HSE06 hybrid DFT gives rhombohedral Mg2SSe (space group R-3m) a calculated band gap Eg of 2.91 eV.
r2SCAN meta-GGA gives Ca3AlN3 (space group P21/c) a cell volume per atom of 14.5 Å^3/atom.